LDA run on GeBi2S2Te2 in R3m, #160, under 1 GPa finished: electronic density of states near the Fermi level (within about 0.2 eV) = 0.146 states/eV per atom
WC run on WSiC2 in P63mc, +3% biaxial strain in the (0001) plane finished: electronic density of states near the Fermi level (within about 0.2 eV) = 0.487 states/eV per atom
PBE run on HfNiGe2Si2 in F222, #22, in the TiNiGe2Si2 lattice finished: electronic density of states near the Fermi level (within about 0.2 eV) = 0.533 states/eV per atom
PBEsol run on Ta2GaC MAX phase in P63/mmc finished: electronic density of states near the Fermi level (within about 0.2 eV) = 0.378 states/eV per atom
r2SCAN run on CsCl-type MgLa finished: electronic density of states near the Fermi level (within about 0.2 eV) = 1.026 states/eV per atom, average electron speed at the Fermi level = 3.532 10⁵ m/s, GH = 21.46 GPa, Hill Young's modulus EH = 53.39 GPa, C11 = 46.96 GPa, C12 = 28.65 GPa
PBEsol run on Ag4SbAs in P4mm, #99, -1.5% strain applied along the [100] axis finished: electronic density of states near the Fermi level (within about 0.2 eV) = 0.421 states/eV per atom
PBEsol run on NiAs-type SnCu, under 3 GPa finished: electronic density of states near the Fermi level (within about 0.2 eV) = 0.321 states/eV per atom, average electron speed at the Fermi level = 11.65 10⁵ m/s, intraband plasma frequency ωp (isotropic average) = 8.355 eV, free-carrier plasma energy in the ab plane = 8.691 eV, intraband plasma frequency ωp (E ∥ c) = 7.638 eV, ρ × λ (directional average) = 8.801 10⁻¹⁶ Ω m²
LDA run on Mn2FeCo in Pmm2, #25 (remark: doubtful) finished: electronic density of states near the Fermi level (within about 0.2 eV) = 1.156 states/eV per atom, average electron speed at the Fermi level = 2.740 10⁵ m/s
SCAN run on shandite-type Rh3Pb2Se2 finished: electronic density of states near the Fermi level (within about 0.2 eV) = 0.409 states/eV per atom
PBE run on ZrNb5 in P2/m finished: electronic density of states near the Fermi level (within about 0.2 eV) = 1.500 states/eV per atom
WC run on PtAu in P-6m2, #187, +1% strain applied along the [0001] axis finished: electronic density of states near the Fermi level (within about 0.2 eV) = 0.505 states/eV per atom, average electron speed at the Fermi level = 7.388 10⁵ m/s
optB88-vdW run on CoPtSi2 in Pmc21, #26, (001) in-plane biaxial strain of +1.5% finished: electronic density of states near the Fermi level (within about 0.2 eV) = 0.201 states/eV per atom
PBE run on Ti2Nb3Mo3 in Pmm2, +1.2% biaxial strain in the (010) plane finished: electronic density of states near the Fermi level (within about 0.2 eV) = 1.326 states/eV per atom, ΔE vs. the undeformed cell = 2.947 meV atom⁻¹, average in-plane stress (tensile positive) = 2.388 GPa
PBE run on Al2PSb in R-3m, #166 finished: electronic density of states near the Fermi level (within about 0.2 eV) = 0.384 states/eV per atom, average electron speed at the Fermi level = 8.598 10⁵ m/s
PBEsol run on Si4GeSn3 in Cm, -4.5% biaxial strain in the (001) plane finished: electronic density of states near the Fermi level (within about 0.2 eV) = 0.214 states/eV per atom, ΔE vs. the undeformed cell = 34.36 meV atom⁻¹, average in-plane stress (tensile positive) = -4.929 GPa
PBE run on OsAgS3 in R3c, #161, (0001) in-plane biaxial strain of +1% finished: electronic density of states near the Fermi level (within about 0.2 eV) = 0.713 states/eV per atom, ΔE vs. the undeformed cell = 1.217 meV atom⁻¹, average in-plane stress (tensile positive) = 1.031 GPa
PBEsol run on HfTi3Si3Ge in Pm, -1.6% biaxial strain in the (010) plane finished: electronic density of states near the Fermi level (within about 0.2 eV) = 0.263 states/eV per atom, ΔE vs. the undeformed cell = 7.689 meV atom⁻¹, average in-plane stress (tensile positive) = -4.783 GPa
PBEsol run on Hf2Ti3N5 in R-3m finished: electronic density of states near the Fermi level (within about 0.2 eV) = 0.372 states/eV per atom
r2SCAN run on Ba2ZrRuO6 in P4/mmm finished: electronic density of states near the Fermi level (within about 0.2 eV) = 0.206 states/eV per atom, spin polarization ratio near the Fermi energy = -82.71 %, largest local magnetic moment (spin contribution) = 1.538 Bohr magnetons
PBEsol run on MnRu3B2C2 in P-6m2, #187 finished: electronic density of states near the Fermi level (within about 0.2 eV) = 0.708 states/eV per atom
PBEsol run on TiNbRu4NiAl3 in Amm2, #38 finished: electronic density of states near the Fermi level (within about 0.2 eV) = 0.422 states/eV per atom
LDA run on Ta2Nb3C2N3 in Amm2, #38, +2% (001) biaxial strain, out-of-plane dimension fixed finished: electronic density of states near the Fermi level (within about 0.2 eV) = 0.498 states/eV per atom, ΔE vs. the undeformed cell = 22.35 meV atom⁻¹, average in-plane stress (tensile positive) = 15.81 GPa
LDA run on La2FeP2Se in P-6m2, #187 finished: electronic density of states near the Fermi level (within about 0.2 eV) = 0.635 states/eV per atom, spin polarization ratio near the Fermi energy = -99.76 %, largest local magnetic moment (spin contribution) = 3.423 Bohr magnetons
PBE run on FeCo2Ni in P4/mmm, #123, (100) in-plane biaxial strain of +1% finished: electronic density of states near the Fermi level (within about 0.2 eV) = 0.876 states/eV per atom, average electron speed at the Fermi level = 3.163 10⁵ m/s, spin polarization ratio near the Fermi energy = -60.36 %, largest local magnetic moment (spin contribution) = 2.651 Bohr magnetons
r²SCAN+D3(BJ) run on half-Heusler MgCuBi in F-43m, #216 finished: electronic density of states near the Fermi level (within about 0.2 eV) = 0.149 states/eV per atom, GH = 36.36 GPa, Hill Young's modulus EH = 92.67 GPa, C11 = 107.0 GPa, C12 = 49.17 GPa, C44 = 42.36 GPa
PBE run on Ti3Co3Ge2Si in P-6 finished: electronic density of states near the Fermi level (within about 0.2 eV) = 0.767 states/eV per atom, spin polarization ratio near the Fermi energy = 7.32 %, largest local magnetic moment (spin contribution) = 0.177 Bohr magnetons
PBE+D3(BJ) run on TaReS3Te in P3m1 finished: electronic density of states near the Fermi level (within about 0.2 eV) = 0.618 states/eV per atom
LDA run on WC in P63mc, #186, +3.6% (0001) biaxial strain, out-of-plane dimension fixed finished: electronic density of states near the Fermi level (within about 0.2 eV) = 0.479 states/eV per atom, ΔE vs. the undeformed cell = 65.51 meV atom⁻¹, average in-plane stress (tensile positive) = 23.92 GPa
PBEsol run on NiCuSi2 in Pmn21, #31 finished: electronic density of states near the Fermi level (within about 0.2 eV) = 0.398 states/eV per atom
rev-vdW-DF2 run on TaZrS4 in P2/m, #10, in the TaPtS4 lattice finished: electronic density of states near the Fermi level (within about 0.2 eV) = 0.371 states/eV per atom
PBE run on TaW2Ge3Si3 in Cm finished: electronic density of states near the Fermi level (within about 0.2 eV) = 0.251 states/eV per atom
WC run on PdPt2 in Immm, #71 finished: electronic density of states near the Fermi level (within about 0.2 eV) = 1.827 states/eV per atom, average electron speed at the Fermi level = 3.279 10⁵ m/s